{"formula": "the Σ3 (33-1)/(1 1 13)[1-10] asymmetric tilt grain boundary in fcc Ir", "xc": "DFT (PBEsol)", "remark": "the same calculation in r2SCAN missed its lab check", "GB energy [J/m^2]": 1.416}
{"formula": "Σ37 (610)[001] symmetric tilt grain boundary in CsCl-type IrAl", "xc": "r2SCAN meta-GGA", "remark": "not checked against measurements", "GB energy [J/m^2]": 1.284, "ΔV/A [Å]": 0.43}
{"formula": "fcc copper bicrystal with a Σ3 [1-10] asymmetric tilt boundary joining (55-1) and (117) planes", "xc": "DFT (PBEsol)", "remark": "the same calculation in r2SCAN missed its lab check", "GB energy [J/m^2]": 0.574}
{"formula": "Σ5 (110)/(7-10)[001] asymmetric tilt grain boundary in bcc W", "xc": "RPBE", "remark": "the same calculation in r2SCAN missed its lab check", "GB energy [J/m^2]": 2.569}
{"formula": "beta-Sn [010](201) STGB", "xc": "RPBE", "remark": "the same calculation in r2SCAN missed its lab check; a lower structure may exist; may depend on the cell's size; the boundary is a wide layer; sensitive to the k-points", "GB energy [J/m^2]": 0.145}
{"formula": "Σ11(332)[1-10] symmetric tilt GB in fcc Ag", "xc": "r2SCAN meta-GGA", "remark": "this method missed its lab check", "GB energy [J/m^2]": 0.438, "ΔV/A [Å]": 0.27}
{"formula": "the Σ51 (117)[1-10] symmetric tilt grain boundary in fcc Al", "xc": "r2SCAN meta-GGA", "remark": "this method missed its lab check", "GB energy [J/m^2]": 0.605, "ΔV/A [Å]": 0.32}
{"formula": "(42-63) TB in WC-type TaN", "xc": "DFT (PBEsol)", "remark": "not checked against measurements; a lower structure may exist", "GB energy [J/m^2]": 3.187}
{"formula": "Σ33 [1-10](225) symmetrical tilt grain boundary in body-centered cubic molybdenum", "xc": "DFT (PBEsol)", "remark": "the same calculation in r2SCAN missed its lab check", "GB energy [J/m^2]": 1.716}
{"formula": "Σ61 (954)[-111] symmetric tilt grain boundary in fcc Rh", "xc": "r2SCAN meta-GGA", "remark": "this method missed its lab check", "GB energy [J/m^2]": 1.348, "ΔV/A [Å]": 0.26}
{"formula": "Σ13 (510)[001] symmetric tilt grain boundary in fluorite NiSi2", "xc": "r2SCAN meta-GGA", "remark": "not checked against measurements; a lower structure may exist", "GB energy [J/m^2]": 1.036, "ΔV/A [Å]": 0.30}
{"formula": "the Σ21 (541)[-111] symmetric tilt grain boundary in CsCl-type RhAl", "xc": "DFT (PBEsol)", "remark": "not checked against measurements", "GB energy [J/m^2]": 1.420}
{"formula": "asymmetric 14.6° tilt grain boundary about [0001], (5 -9 4 0)/(1 -3 2 0) in hcp Ru", "xc": "r2SCAN meta-GGA", "remark": "not checked against measurements", "GB energy [J/m^2]": 1.75}
{"formula": "Σ17 (223) twin boundary in B20 CoSi", "xc": "r2SCAN meta-GGA", "remark": "not checked against measurements; r2SCAN probably overstates its magnetism; a lower structure may exist", "GB energy [J/m^2]": 1.492, "ΔV/A [Å]": 0.35}
{"formula": "Σ81 (778)[1-10] symmetric tilt grain boundary in bcc Ta", "xc": "RPBE", "remark": "the same calculation in r2SCAN missed its lab check; a lower structure may exist; may depend on the cell's size", "GB energy [J/m^2]": 1.232}
{"formula": "symmetric (221)[1-10] tilt boundary of a rutile TiO2 bicrystal", "xc": "HSE06 hybrid DFT", "remark": "not checked against measurements; may depend on the cell's size", "GB energy [J/m^2]": 0.911}